First-principles data

formula	symmetry	functional	remark	result
germanium ditelluride	No. 43	r2SCAN+rVV10	-	barycentre of the filled part of the Te 5p band referenced to the valence band edge E<sub>v</sub> -2.06 eV
PtPdCa	No. 74	r²SCAN	-	V<sub>zz</sub> at the Ca nucleus 0.21 ×10²¹ V/m²; Ca-site field-gradient asymmetry parameter 0.84; magnitude of e²qQ/h at the Ca site 0.202 MHz; highest-frequency Ca NQR line 0.040 MHz; V<sub>zz</sub> at the Pd nucleus -11.3 ×10²¹ V/m²; Pd-site field-gradient asymmetry parameter 0.14
Zn<sub>6</sub>IrNiSr<sub>2</sub>	No. 166	r²SCAN	-	imaginary part of the dielectric constant due to interband transitions at 0.5 eV 59; imaginary part of the dielectric constant due to interband transitions at 0.75 eV 34; imaginary part of the dielectric constant due to interband transitions at 1 eV 19; imaginary part of the dielectric constant due to interband transitions at 1.25 eV 17; imaginary part of the dielectric constant due to interband transitions at 1.5 eV 15; imaginary part of the dielectric constant due to interband transitions at 2 eV 11
GaY<sub>5</sub>Se<sub>5</sub>	No. 12	r2SCAN+rVV10	-	solar absorptance of an opaque sample 70 %; VLT (10 nm film) 61 %; spectral width of the indefinite-permittivity range 0.00 eV; interband ε<sub>2</sub> averaged over 800–2500 nm 11
URb<sub>2</sub>Se<sub>2</sub>Br<sub>2</sub>	No. 139	r2SCAN+rVV10	-	n(Rb 4p) per atom summed over filled states 6.0; barycentre of the filled part of the Rb 4p band referenced to the valence band edge E<sub>v</sub> -11.11 eV; n(U 6d) per atom summed over filled states 2.4; n(U 5f) per atom summed over filled states 2.9; barycentre of the filled part of the U 5f band referenced to the valence band edge E<sub>v</sub> -0.74 eV; n(Se 4p) per atom summed over filled states 4.6
Pd3Cu2B	Cmmm	r²SCAN	-	unscreened intraband plasma energy 5.57 eV; lowest bare plasma energy over all polarisations 5.40 eV; localized surface plasmon resonance quality factor −ε<sub>1</sub>/ε<sub>2</sub> at 633 nm 0.47; solar absorptance of an opaque sample 36 %; VLT (10 nm film) 28 %; spectral width of the indefinite-permittivity range 0.00 eV
MoSc<sub>3</sub>	No. 62	r²SCAN	-	ρλ product along the least favorable axis 43.4 ×10⁻¹⁶ Ω m²
AuPd<sub>2</sub>Ge<sub>4</sub>	No. 166	r²SCAN	-	imaginary part of the dielectric constant due to interband transitions at 3 eV 11; imaginary part of the dielectric constant due to interband transitions at 5 eV 6.2
Sn<sub>12</sub>Ni<sub>4</sub>Ca	No. 204	r²SCAN	-	σ<sub>abs</sub>/V for a small spherical nanoparticle in water at λ = 400–700 nm 11 μm²/μm³; σ<sub>abs</sub>/V for a small spherical nanoparticle in water at λ = 700–1350 nm 3.4 μm²/μm³
NiCoGe<sub>2</sub>	No. 26	r²SCAN	metallic, and in good metals electrons carry most of the heat	Wiedemann–Franz estimate of κ<sub>e</sub> at T = 300 K 21 W m⁻¹ K⁻¹; K/μ 1.81; compressional wave velocity 5.57 km/s; S-wave velocity V<sub>S</sub> 3.14 km/s; average speed of sound 3.49 km/s; Θ<sub>D</sub> 441 K; amorphous limit of the lattice thermal conductivity 1.2 W m⁻¹ K⁻¹
Hf3PtAl3Si2	P-62m	r²SCAN	-	Fermi-level DOS including spin-orbit effects 0.62 per eV per atom; atomisation energy per atom including spin-orbit effects 5.57 eV/atom
Eu<sub>2</sub>Cs<sub>3</sub>Cl<sub>7</sub>	No. 139	r2SCAN+rVV10	-	magnetization 0.37 T